zinc-blende Ge0.5Si0.5, Cr-for-Ge substitution, ordered model, neutral, 2 unpaired electrons, 1e20 defects/cm³ by r²SCAN + T-matrix and Boltzmann transport (remark: this method missed its lab check; leaves out scattering by the defect's spin or reorientation; the real, disordered material conducts heat much less well) => lattice thermal conductivity (T = 300 K, boundary mean free path Λ_b = 20 nm) 8.08 W/(m K), lattice thermal conductivity (T = 300 K, boundary mean free path Λ_b = 100 nm) 17.1 W/(m K), lattice thermal conductivity (T = 300 K, boundary mean free path Λ_b = 1000 nm) 32.3 W/(m K)
low-density a-InGaZnO4 (ρ = 5.24 g/cm³), O atom (bonded to 2 In and 1 Zn; to 3 In and 1 Zn without the defect; 2.11 Å from the defect) at an O vacancy holding one H (charge +1; as H on metal; the missing O was bonded to 2 In and 2 Zn; nearest metals Zn at 1.7 Å, In at 2.3 Å, Zn at 2.4 Å, In at 2.8 Å and Zn at 4.3 Å) by r2SCAN (remark: such values missed their lab check; a learned potential made the glass; includes a lasting rearrangement of the glass) => ¹⁷O C_Q 5.66 MHz, asymmetry parameter η of the electric field gradient tensor 0.25
Al(111) (clean surface), surface Al atom (bonded to 8 Al, and to Mo of the adsorbate; 0.1 Å above the adsorbate-free surface's top heavy atom) beside the adsorbed product of the step MoCl4* → MoCl3* + Cl* (earlier: MoCl5 dissociates at its bond to Cl), coverage 0.91 per nm² by RPBE ΔSCF on r²SCAN+rVV10 geometries (remark: its lab check passed, but had no case like this; the product may have lower forms) => E_B(Al 2p3/2) (E_F = 0, calibrated to one experimental line) 72.31 eV, Al 2p3/2 core-level shift with respect to the substrate line -0.33 eV
amorphous SiO2 surface bearing 4.1 OH groups per nm², reaction O-H* + SiMe3(NMe2) → O-SiMe3* + HNMe2 (first ligand exchange), 1.45 nm² cell by ωB97M-V//r²SCAN+rVV10 with a CCSD(T) cluster correction (remark: r2SCAN+rVV10 missed its lab check on barriers; a barrierless path may exist; a higher saddle may lie on the way; one patch of a glass that a learned potential made; the saddle covers only a later part of the step) => E_a (relative to the path's starting point) 0.69 eV, transition-state energy relative to the separated reactants -0.66 eV, energy barrier of the reverse surface reaction, from adsorbed products 0.88 eV, maximum uphill energy along the full pathway through desorption, from any state to any later one 0.69 eV
gas-phase reaction TiCp2(NMe2)2 → TiCp2H(NMe2) + MeN=CH2 by transition-state theory on CCSD(T)//PBE0-D3(BJ) (remark: not checked against measurements) => log10 of the HPL rate constant k∞ in s⁻¹ at 200 °C -9.8, log10 of the HPL rate constant k∞ in s⁻¹ at 300 °C -5.9, log10 of the HPL rate constant k∞ in s⁻¹ at 400 °C -3.1
(2×1)-reconstructed Si(100) surface with each dimer atom capped by a single H, ordered monolayer of the alkene C13H26 (Si-H* + R-CH=CH2 → Si-CH2CH2R*, R = undecyl), 3.38 molecules per nm², 2 per cell by optB88-vdW on rev-vdW-DF2 geometries (remark: this kind of calculation missed its lab check; such changes were mostly too negative) => work function change upon coating (vacuum level shift, no band bending) -0.62 eV
planar-constrained hexagonal h-ZnO with 66.7% of the cations replaced by Mg, clamped to the wurtzite phase's (0001) plane at 0% biaxial strain, one quasi-random Mg32Zn16O48 cell by r2SCAN (remark: not checked against measurements) => energy referenced to the wurtzite film 144.3 meV per formula unit
bare Mo(110) slab, bis(ethylbenzene)molybdenum adsorbed on a full inhibitor layer of butanethiol (bound by BuSH → C4H9S* + ½ H2; 5.9 per nm²), 1.54 nm² cell by rev-vdW-DF2//r²SCAN+rVV10 (remark: not checked against measurements; a structure isn't fully relaxed) => energy of molecular adsorption, with negative values meaning bound -0.40 eV
(310) twin interface in MnP-type NiSi by PBEsol + Landauer transport (remark: the same calculation in r2SCAN missed its lab check on pure metals' clean boundaries) => RA product 0.965 fΩ m², electron reflection coefficient R (mean) 37.8 %, Landauer conductance per unit area 0.3915 ×10¹⁵ S/m²
amorphous Al2O3 with 7.2 OH per nm², reaction MoCl5 → MoCl4* + Cl* at a full inhibitor layer of hexafluoroacetylacetone (enol) (bound by Hhfac + OH* → C5HO2F6* + H2O; 2.7 per nm²), less one molecule per cell,, 1.11 nm² cell, gas at 10 Pa by transition-state theory on r²SCAN+rVV10 (remark: not checked against measurements; in the adsorbed product the ligand only bridges to the surface; one patch of a glass that a learned potential made; the product can fall back, so it assumes a further step that takes 1 s; the slab has a lower form; with estimated vibrations) => log10(r_net / s⁻¹) per site at 250 °C, competing reactions neglected -9.9, log10(r_net / s⁻¹) per site at 400 °C, competing reactions neglected -10.8, log10(r_net / s⁻¹) per site at 550 °C, competing reactions neglected -11.3
the gas-phase silylation HfCl4 + Si2H6 → Hf(SiH3)Cl3 + SiH3Cl by transition-state theory with Eckart tunneling on ωB97M-V//ωB97X-D3(BJ) (remark: not checked against measurements) => log10 of the fraction of collisions leading to reaction at 100 °C (high-pressure limit) -26.7, log10 of the fraction of collisions leading to reaction at 200 °C (high-pressure limit) -22.1, log10 of the fraction of collisions leading to reaction at 300 °C (high-pressure limit) -19.1, log10 of the fraction of collisions leading to reaction at 400 °C (high-pressure limit) -16.9
iridium in No. 225, O–vacancy complex, O next to 3 Ir, including the vacancy's formation, O taken from O2 gas by r²SCAN+rVV10 on rescaled r²SCAN geometries (remark: not checked against measurements) => heat of solution without zero-point correction 1.89 eV, energy of solution corrected for zero-point vibrations using r2SCAN frequencies 1.94 eV
wurtzite AlN with Be on 4.17% of the cation sites and Zr on 4.17% of the cation sites, stress-free, one quasi-random Al44Be2Zr2N48 cell by PBEsol (remark: the same calculation in r2SCAN+rVV10 missed its lab check) => ε∞ (E ⊥ c) 4.76, ε_∞,∥ 5.02
isolated slab with 4 metal-atom layers built from bulk ferroelectric Pca21 ZrO2 in the (001) orientation, polar axis c, 1×2 cell, with 1 × (O²⁻ added on the positive face and O²⁻ taken off on the negative face) per 53 Å² cell by r²SCAN+rVV10 (remark: not checked against measurements; it may have no barrier to the lower form; only metastable) => mean M–(μ_2-O) bond distance on the face with positive bound charge 1.99 angstrom, average net atomic charge (Bader) of oxygen with 2 cation neighbors at the polarization's positive face -1.26 e, mean M–(μ_3-O) bond distance on the face with positive bound charge 2.08 angstrom, average net atomic charge (Bader) of oxygen with 3 cation neighbors at the polarization's positive face -1.28 e, mean M–(μ_4-O) bond distance on the face with positive bound charge 2.25 angstrom, average net atomic charge (Bader) of oxygen with 4 cation neighbors at the polarization's positive face -1.38 e
interstitial H near the interface of Al2O3 on GaN(0001), 0.8 Å into the GaN from interface 2, the N face, (000-1), of GaN against Al2O3, bonded to 1 N at charge +1, bonded to 3 Al at charge -1 by HSE06 (remark: one site in one model; one charge is only metastable; the H stays a proton, with its electrons on the stack's own atoms; this method missed its lab check) => thermodynamic charge-state transition energy (+1/0) from the valence band top of GaN 4.55 eV, E_CBM(GaN) − ε(+1/0) -1.34 eV, defect level (+1/0) above E_V of a-Al2O3 6.00 eV, (+1/0) charge transition level below the CBM of amorphous Al2O3 -0.56 eV
Al at the coincidence interface of Rh(111) with N-terminated TiN(111), one solute atom per 1.00 nm², matched at 16:13 surface cells, rotated by 13.9°, TiN strained by -0.4% and -0.4% by PBEsol (remark: not checked against measurements; an idealized interface, with no sites tried inside the TiN) => lowest segregation energy, referenced to a substitutional site in bulk Rh (negative values favour segregation) -0.21 eV
bare W(110), reaction [C2H3O2]* + Ru(EtCp)2 → EtCp* + [C2H3O2]Ru(EtCp)* (Ru(EtCp)2 = bis(ethylcyclopentadienyl)ruthenium) at a full inhibitor layer of acetic acid (bound by AcOH → C2H3O2* + ½ H2; 7.4 per nm²), less one molecule per cell,, 1.48 nm² cell, gas at 10 Pa by transition-state theory on optB88-vdW//r²SCAN+rVV10 (remark: not checked against measurements; from a constrained structure, not a true saddle; the final products' energy is unknown; with estimated vibrations) => log10(r_net / s⁻¹) per site at 150 °C, competing reactions neglected -75.4, log10(r_net / s⁻¹) per site at 250 °C, competing reactions neglected -61.3, log10(r_net / s⁻¹) per site at 350 °C, competing reactions neglected -51.7
cluster of 4 Bi atoms on Ru(0001), lowest form found, unreacted with the surface by RPBE (remark: the same calculation in r2SCAN+rVV10 missed its lab check; a larger cell may hold a lower, longer shape) => energy gain per atom on clustering of isolated adatoms (positive if clustering is favourable) 0.03 eV, adatom detachment energy (one atom, final state an isolated adatom) -0.03 eV, binding energy per atom relative to free atoms (positive = bound) 3.63 eV, energy cost of dividing into two surface-bound clusters with 2 and 2 atoms -0.05 eV
rutile-structured TiO2, (001) film strained 50% of the way to the lattice of SnO2, space group I-4, the ideal rutile cell's axes a ≤ b by r²SCAN+rVV10 (remark: not checked against measurements; its symmetry isn't settled) => unit-cell edge length a 4.665 angstrom, b-axis lattice constant 4.665 angstrom, cell parameter along the c axis 2.923 angstrom, V per formula unit 31.82 Å3
stepped Cu(100) with a single Cu adatom and a close-packed step having In at every second edge position by r²SCAN+rVV10 (remark: the adatom is metastable, as it's lower once it enters or rearranges the surface; the added element's arrangement is assumed) => nearest-neighbour distance to Cu at the foot of the step 2.38 angstrom, Bader charge at the step's foot 0.00 e, Hirshfeld local magnetic moment magnitude at the bottom of the step 0.00 μ_B
platinum silicide in No. 62, randomly distributed O interstitials, 12.0 per 100 lattice sites, atoms at rest, averaged over directions by r²SCAN + Kubo-Greenwood on PBEsol geometries (remark: not checked against measurements; the perfect host distorts too; part may come from the host's own distortion; the lattice partly rebuilt itself on relaxing; a cell changed shape, which a film might not allow; not fully relaxed) => ρ_res 284 μΩ·cm, specific residual resistivity of the defects ρ_0/c 24 μΩ cm per % of sites
the reaction SiI2OH* → SiIOH* + I* on Si-terminated Mo3Si(110) by optB88-vdW//rev-vdW-DF2 (remark: not checked against measurements) => reaction energy with each species adsorbed separately 0.12 eV
clean Ru(0001) vs. hydroxylated m-ZrO2(-111) with 4.5 bridging OH/nm², initial uptake of (ethylcyclopentadienyl)(pyrrolyl)ruthenium with no inhibitor, precursor at 10 Pa by transition-state theory on r²SCAN+rVV10 (no better than guessing on published processes) (remark: this method missed its lab check on sticking probabilities; first steps on ideal surfaces, not a film's selectivity; the limits are for a further step that takes 1 s or no time; this approach missed its lab check on selectivity; uptake on Ru(0001) may be too high; uptake on ZrO2 is rough) => lower limit of log10 of the uptake-rate ratio Ru(0001)/ZrO2 at 150 °C 0.0, lower limit of log10 of the uptake-rate ratio Ru(0001)/ZrO2 at 250 °C 0.0, upper end of the range of log10(rate on Ru(0001) / rate on ZrO2) for uptake at 150 °C 3.9, upper end of the range of log10(rate on Ru(0001) / rate on ZrO2) for uptake at 250 °C 4.0
Pb interstitial in a-Si3N4, charge +1, Fermi level at mid-gap, mean over cells' lowest sites by r²SCAN+rVV10 on r²SCAN geometries (remark: not checked against measurements; a learned potential made the glass; charge or spin leaves the guest in some cells; the guest binds to a flaw of the glass in some cells) => incorporation energy with respect to bulk Pb 2.35 eV, solution energy referenced to the isolated Pb atom -0.75 eV
O in place of one Rh atom 1.8 Å below the Rh(100) surface, O relaxes off the site by RPBE on rescaled rev-vdW-DF2 geometries (remark: the same calculation in rev-vdW-DF2 missed its lab check on pure metals; metastable, as the impurity lies over 1 eV lower away from the site) => E_sub (O from H2O(g) − H2(g), Rh to Rh(s)) 3.99 eV, segregation energy ΔE_seg referenced to a like site 3.7 Å beneath the surface (negative values favour this site) 0.02 eV
amorphous SiOCN (hydrogen content 11 at.%, cell composition Si40O40N18C10H14), reaction Si-N + H2O → Si-OH + H-N of one molecule with one Si-N bond, at one 1.73 Å bond picked as typical, with the attacked Si bonded to 2 O, 1 N and 1 C, and the leaving N to 3 Si at angles of 116° and 118° to the bond by rev-vdW-DF2 on r²SCAN+rVV10 geometries (remark: the same calculation in r2SCAN+rVV10 missed its lab check on reaction energies; the glass is a bond-switching model; the attacked bond doesn't fully break) => reaction energy relative to the gas-phase molecule and the pristine glass (negative = exothermic) 0.94 eV
the gas-phase dissociation SnCl3Br⁻ → SnCl2Br⁻ + Cl by ωB97M-V//ωB97X-D3(BJ) (remark: not checked against measurements) => D(0 K) 1.98 eV
zero-bias junction of w-Al0.67Sc0.33N(0001) with Ti-terminated TiN(111) on both sides, 8 cation planes thick, ordered alloy with zigzag chains of the rarer cation, rock-salt TiN strained to fit the film, abrupt single-domain model, with 1/3 N removed for each outermost cation at its top interface, polarized toward the top interface by HSE06 band edges on the r²SCAN+rVV10 line-up (remark: this method missed its lab check; the electrode is strained by up to 5.6%) => Schottky barrier for electrons Φ_Bn (P away from the contact) 0.96 eV, Φ_n (P pointing toward the interface) 0.94 eV, E_F − E_V at the interface that the polarisation points away from 3.24 eV, p-type SBH (polarization into the interface) 3.25 eV
gas-phase reaction Ge(NMe2)2(OH)2 → Ge(NMe2)(OH)2 + NMe2 by a collision-limit estimate on r²SCAN-D4//PBE0-D3(BJ) (remark: not checked against measurements) => log10 of an upper bound on the high-pressure rate constant in s⁻¹ at 200 °C -8.9, log10 of an upper bound on the high-pressure rate constant in s⁻¹ at 300 °C -3.9, log10 of an upper bound on the high-pressure rate constant in s⁻¹ at 400 °C -0.3
gas-phase electron-impact dissociative ionization e + SiOBr → SiBr⁺ + O + 2e by ωB97M-V//ωB97X-D3(BJ) (remark: not checked against measurements) => thermochemical threshold at 0 K 12.67 eV
dissociative attachment process e + WF3Cl → F + WF2Cl⁻ in the gas phase by B2GP-PLYP-D3(BJ)//ωB97X-D3(BJ) (remark: not checked against measurements; a ground state's spin is unsure) => thermochemical threshold at 0 K 3.83 eV
clean (100)-oriented TiN surface, reaction Hf(NEtMe)4 → Hf(NEtMe)3* + NEtMe* (Hf(NEtMe)4 = tetrakis(ethylmethylamido)hafnium), 1.16 nm² cell, gas at 10 Pa by transition-state theory on optB88-vdW//r²SCAN+rVV10 (remark: r2SCAN+rVV10 missed its lab check on sticking probabilities; crowded by its periodic images; the product can fall back, so it assumes a further step that takes 1 s; with estimated vibrations) => log10(r_net / s⁻¹) per site at 150 °C, competing reactions neglected -4.2, log10(r_net / s⁻¹) per site at 250 °C, competing reactions neglected -3.5, log10(r_net / s⁻¹) per site at 350 °C, competing reactions neglected -3.3, log10(r_net / s⁻¹) per site at 450 °C, competing reactions neglected -5.5